Crystal, Space group, Case, experiment, Theory, Remark, Result
HfZrSn2S8, "I-4m2, No. 119", -, -, LDA, -, hole mass (harmonic mean over directions) 1.478 m_e
CaYAsS, "R3m, No. 160", -, -, AM05, -, hole mass (harmonic mean over directions) 0.359 m_e
Ca2MoO5, "C2, No. 5", -, -, r²SCAN, doubtful, hole mass (harmonic mean over directions) 2.460 m_e
Ta2O3, "R-3, No. 148", -, -, PBEsol, -, hole mass (harmonic mean over directions) 3.243 m_e
Mg2CdZn2Te5, "I-4m2, No. 119", -, -, LDA, -, hole mass (harmonic mean over directions) 0.258 m_e
Fr2SnI4, "I4/mmm, No. 139", -, -, r²SCAN, -, hole mass (harmonic mean over directions) 0.144 m_e
In2MnTeO8, "Cmmm, No. 65", -, -, r²SCAN, doubtful, hole mass (harmonic mean over directions) 4.407 m_e
Mg4MoW3N8, "Imm2, No. 44", -, -, r²SCAN, -, hole mass (harmonic mean over directions) 0.386 m_e; energy of mixing from MgMoN2 and MgWN2 in the P63/mmc structure -1.787 meV/atom
CsKMgSnS4, "I222, No. 23", -, -, GAM, -, hole mass (harmonic mean over directions) 0.996 m_e; highest zone-centre vibration of the computed cell 352.1 cm⁻¹; energy of mixing from Cs2MgSnS4 and K2MgSnS4 in the I-42m structure 8.647 meV/atom
SbSeCl, "C2/m, No. 12", "two-dimensional structure, 1-layer", -, r²SCAN+D3(BJ)-ATM, -, hole mass (harmonic mean over directions) 0.761 m_e
Rb2BaCd2Se4, "C2/m, No. 12", -, -, PBEsol, doubtful, hole mass (harmonic mean over directions) 0.941 m_e
beta-CuCNS, R3m, -, -, HSE06, -, hole mass (harmonic mean over directions) 0.685 m_e
BiSeCl (bismuth selenochloride), "Pnma, No. 62", -, -, rev-vdW-DF2, -, hole mass (harmonic mean over directions) 1.179 m_e
LiMgCl2Br, P21/m, -, -, rVV10, -, hole mass (harmonic mean over directions) 2.992 m_e; shear modulus (Hill average) 11.67 GPa; Young's modulus (Hill average) 29.66 GPa; Poisson's ratio (Hill average) 0.271; longitudinal speed of sound in a polycrystal 3.698 km/s
CdGa2GeO6, "C2/c, No. 15", -, -, HSE06, doubtful, hole mass (harmonic mean over directions) 8.674 m_e
K2PdCd2Cl8, C2/m, -, -, PBEsol, doubtful, hole mass (harmonic mean over directions) 2.620 m_e
Ba2GeO2S2, "P2_1/m, No. 11", -, -, r²SCAN, doubtful, hole mass (harmonic mean over directions) 1.101 m_e
MgAc2O4, "I4/mmm, No. 139", -, -, LDA, -, hole mass (harmonic mean over directions) 1.482 m_e
Bi3SbS8, "Cm, No. 8", -, -, r²SCAN+D3(BJ), doubtful, hole mass (harmonic mean over directions) 0.412 m_e
InSbO3, R-3, "sheet, 1 layer", -, rev-vdW-DF2, -, hole mass (harmonic mean over directions) 1.844 m_e
SrAu2SiSe4, "I222, No. 23", -, -, r²SCAN, -, hole mass (harmonic mean over directions) 0.537 m_e
NaMg2InSe4, "I-42m, No. 121", -, -, PBEsol+D3, -, hole mass (harmonic mean over directions) 0.573 m_e
In2AlPAs2, I-4m2, -, -, SCAN+rVV10, -, hole mass (harmonic mean over directions) 0.151 m_e
KRb3CdP2, R3m, -, -, SCAN+rVV10, -, hole mass (harmonic mean over directions) 2.481 m_e; energy of mixing from Rb4CdP2 and K4CdP2 in the R-3m structure 6.355 meV/atom
Al5Ga3P4As4, "Cm, No. 8", -, -, HSE06, -, hole mass (harmonic mean over directions) 0.244 m_e; energy of mixing from Ga2PAs and Al2PAs in the P21/m structure -8.348 meV/atom
TiO2 (titania), "C2/c, No. 15", -, "TiO2 (anatase, I41/amd): hole mass = 0.8 m_e (298 K)", r²SCAN, doubtful, hole mass (harmonic mean over directions) 2.443 m_e
Al5GaTe6, "Cm, No. 8", -, -, r²SCAN+rVV10, -, hole mass (harmonic mean over directions) 0.337 m_e
LiFeCl4, "I-4, No. 82", -, -, LDA, -, hole mass (harmonic mean over directions) 1.397 m_e; largest spin moment on one atom 3.735 μB
RbLi2YCl6, "R-3, No. 148", -, -, r²SCAN, doubtful, hole mass (harmonic mean over directions) 1.613 m_e
Ba2MgP2, "Cmc2_1, No. 36", -, -, r²SCAN, -, hole mass (harmonic mean over directions) 0.568 m_e
Na5LiBi2O8, "Cmmm, No. 65", -, -, r²SCAN, doubtful, hole mass (harmonic mean over directions) 2.547 m_e
LuScTaNbO8, "P2, No. 3", -, -, mBJ, -, hole mass (harmonic mean over directions) 2.721 m_e